DFT results

At the r2SCAN level, a Zn atom (bonded to 4 O; 3.83 Å from the defect) at an O vacancy (charge 0; the missing O was bonded to 3 In and 1 Zn; nearest metals Zn at 1.9 Å, In at 2.1 Å, In at 2.2 Å, In at 2.7 Å and Zn at 3.3 Å) in amorphous indium-zinc oxide (1:1 In:Zn) (remark: such values missed their lab check; a learned potential made the glass; the structure isn't a minimum in HSE06; it may ionize in a larger cell) shows a quadrupole coupling C_Q of ⁶⁷Zn of 29.0 MHz and a field-gradient asymmetry η of 0.24.